bare Ru(0001) versus amorphous Si3N4 with 4.3 NH2 and 4.3 NH per nm², initial uptake of bis(ethylcyclopentadienyl)ruthenium after the inhibitor diethyl sulfide (100 Pa; a layer with a one-molecule gap in each cell wherever it stays), precursor at 10 Pa by transition-state theory on r2SCAN+rVV10 (no better than guessing on published processes) (remark: this method missed its lab check on sticking probabilities; first steps on ideal surfaces, not a film's selectivity; one patch of a glass that a learned potential made; the slab has a lower form; this approach missed its lab check on selectivity; uptake on Ru(0001) is rough; uptake on Si3N4 is rough) -> log10 of the uptake rate on Ru(0001) over that on Si3N4 (150 °C) 24.2, log10 of the uptake rate on Ru(0001) over that on Si3N4 (250 °C) 20.5, log10 of the uptake rate on Ru(0001) over that on Si3N4 (350 °C) 17.6